Crystal & Symmetry & System & Functional & E_surf [J/m²] \\
\hline
La3Mg7In4 & Immm & (012) surface & r2SCAN+rVV10 & 1.0 \\